We ran rev-vdW-DF2 on 10H-ZnS (space group P63mc) (started as P63mc (form 1)) and found that its theoretical direct gap E$_g$,dir is 2.058 eV. In the lab, ZnS (sphalerite, F-43m) shows a band gap of 3.6 eV.
We ran DFT-PBEsol on Ni3 Rb2 S4 (space group Fmmm) (-0.75% uniaxial deformation along [010]) and found that its mean atomic volume is 21.5 A^3/atom.
When fcc LaH$_3$ is calculated with DFT-PBEsol (remark: without LO-TO splitting), the highest phonon wavenumber at q = 0 (without LO–TO splitting) is 965 1/cm.
When Ag2CdIn (space group Pmm2) is calculated with DFT (LDA) (remark: doubtful: it includes the strain energy of another functional's geometry), the formation energy is 0.00 eV per atom.
When ordered MoS$_{0.5}$Se$_{1.5}$ (space group P3m1) is calculated with GFN1-xTB (tight binding) (remark: doubtful: it relaxed to a cell whose proportions differ from the given one's by over 8%), the mean atomic volume is 19.6 A^3/atom.
When As1 Br2 Pb2 Rb1 (space group P-6m2) is calculated with DFT-PBE (remark: doubtful: the gap is so narrow that the bands may be crossed or inverted), the theoretical direct gap E$_g$,dir is 0.132 eV.
When SnSi5C6 (space group Pm) is calculated with GFN1-xTB (tight binding), the B$_0$ is 197 GPa.
When wurtzite CdSe (space group P6$_3$mc) is calculated with PBE+D3(BJ), the lowest zone-centre optic mode frequency (negative when imaginary) is 27.93 1/cm.